## ordered Cs0.5Rb0.5Cd4As3 (space group P2/m)
GGA-PBEsol results
average DOS within approximately ±0.4 eV of the Fermi level: 0.084 states/eV per atom
energy relative to the composition-weighted average of RbCd4As3 and CsCd4As3 in their R-3m forms: 1.423 meV atom⁻¹

## CdZn4Se5 (space group R3m), (11-20) surface, 6.1 Å film
GGA-PBEsol results
electron affinity (EA): 3.87 eV

## Ga3PBi2(100) slab (space group Imm2), 4.2 Å slab
GGA-PBEsol results
ionization potential (IP): 4.69 eV

## CsLiCrO4 (cesium lithium chromate) (space group F-43m), (110) surface, 14.5 Å slab
r²SCAN results
remark: doubtful
γ_surf: 0.35 J m-2

## ordered GaAs0.75P0.25 (space group P-43m), neutral As antisite on the P site, 32-atom supercell, referenced to the pure elements
r²SCAN results
remark: doubtful: it includes the strain energy of another functional's geometry
energy of formation: -0.01 eV

## TiSi (space group Cmmm), neutral H interstitial, 32-atom cell
RPBE results
average DOS within approximately ±0.4 eV of the Fermi level: 0.584 states/eV per atom

## ordered Ga0.5Al0.5N (space group P3m1), neutral O at an interstitial site, supercell size: 48 atoms
HSE06@PBE results
computed maximum gap around the Fermi energy: 4.020 eV
computed HOMO-LUMO energy gap ΔEHL: 4.020 eV

## ordered Cd0.5Zn0.5O (space group P3m1), neutral Zn antisite on the Cd site, supercell size: 36 atoms
GGA-PBEsol results
mean radial displacement of the defect's first coordination shell (positive outward): -0.181 angstrom
largest host-atom relaxation distance: 0.217 angstrom

## ordered LiTa0.5Nb0.5N2(010) slab (space group C2/m), 7.6 Å slab
PBE0@PBE results
computed Eg^dir: 2.443 eV

## In2NP (space group P3m1), (11-20) surface, 3.8 Å film
PBEsol+D3(BJ) results
remark: doubtful: it includes the strain energy of another functional's geometry
γ_surf: 0.80 J m-2

## ordered Mg0.2Cd0.8Se0.4Te0.6(100) slab (space group I-4m2), 6.7 Å slab
r²SCAN results
electron affinity (EA): 3.67 eV

## Sr2PdO3 (space group Immm), neutral O vacancy defect (next to 1 Pd), 30-atom supercell at +3.6% equibiaxial strain parallel to (001), pure elements as reservoirs
MS2 results
remark: doubtful: it includes the strain energy of another functional's geometry
energy of formation: 4.17 eV

## Pt2Bi3Sb (space group R-3)
r²SCAN results
average DOS within approximately ±0.4 eV of the Fermi level: 0.290 states/eV per atom

## PtS2 (platinum(IV) sulfide) (space group P-3m1), 2D sheet, 4 monolayers
HSEsol results
electron affinity (EA): 4.89 eV

## In2SbI (space group P63mc)
HSE06@PBE results
computed E_gap: 0.95 eV

## ordered PbS0.5Se0.5(11-20) slab (space group R-3m), 4.3 Å slab
GGA-PBE results
ionization potential (IP): 4.83 eV